Crystal & Case & Method & Remark & Long-range migration barrier from the deepest site (charge +1) [eV] \\
\hline
hydrogen interstitial (H_i) in low-density amorphous InGaZnO$_{4}$, density 4.75 g/cc & structure 8, 168 atoms per cell & HISS & a learned potential made the glass; the activation energy is too high, to judge by measurements & 1.98 \\